{"formula": "BaCu2O3", "sg": "Pnma", "xc": "r²SCAN+U", "E(lowest non-FM order) − E(FM) [meV per magnetic atom]": -50}
{"formula": "Fe3MoO6", "sg": "R-3", "xc": "r²SCAN+U", "E(lowest non-FM order) − E(FM) [meV per magnetic atom]": -266}
{"formula": "Pd4Ir2Mn4Si", "sg": "I4mm, #107", "xc": "r2SCAN meta-GGA", "E(lowest non-FM order) − E(FM) [meV per magnetic atom]": -213}
{"formula": "Cs2BiCu3F11", "sg": "Cm", "xc": "r²SCAN+U", "E(lowest non-FM order) − E(FM) [meV per magnetic atom]": -24}
{"formula": "Mn5O8", "sg": "R-3, #148", "xc": "r²SCAN+U", "E(lowest non-FM order) − E(FM) [meV per magnetic atom]": 22}
{"formula": "Cr2TaC2P", "sg": "P6_3/mmc, #194", "xc": "r2SCAN meta-GGA", "E(lowest non-FM order) − E(FM) [meV per magnetic atom]": 29}
{"formula": "AlNbTi4", "sg": "P2_1/m, #11", "xc": "r2SCAN meta-GGA", "remark": "the magnetic order is undecided", "E(lowest non-FM order) − E(FM) [meV per magnetic atom]": -2}
{"formula": "Mn2Ca2LiP3", "sg": "Cmcm, #63", "xc": "r2SCAN meta-GGA", "E(lowest non-FM order) − E(FM) [meV per magnetic atom]": -375}
{"formula": "MnAg4O3S", "sg": "P1, #1", "xc": "r²SCAN+rVV10", "E(lowest non-FM order) − E(FM) [meV per magnetic atom]": -33}
{"formula": "Os4Al4CuLaSr6O24", "sg": "P1, #1", "xc": "r²SCAN+U", "E(lowest non-FM order) − E(FM) [meV per magnetic atom]": -80}
{"formula": "RuInMg2O6", "sg": "R3, #146", "xc": "r2SCAN meta-GGA", "E(lowest non-FM order) − E(FM) [meV per magnetic atom]": -22}
{"formula": "Pb8Pd8CoZr8Li", "sg": "P-42m, #111", "xc": "r2SCAN meta-GGA", "E(lowest non-FM order) − E(FM) [meV per magnetic atom]": -7}